Simulation summary

TiN (100) (bare starting surface, added fluorine coverage 8.4 nm⁻²), recoil ejection of TiF from the surface, single 10.97 eV recoil event, entire TiF fragment knocked perpendicularly away from the surface, initially held by 5 Ti–N bonds with its Ti atom 1.77 Å lower than the highest atom, lateral cell area 0.71 nm², 0 K
functional: r2SCAN molecular dynamics
net rise of the TiF over the first 85.65 fs: 3.55 Å
net rise of the TiF over the first 102.09 fs: 4.04 Å
net rise of the TiF over the first 121.74 fs: 4.53 Å
net rise of the TiF over the first 144.2 fs: 5.03 Å
net rise of the TiF over the first 169.46 fs: 5.54 Å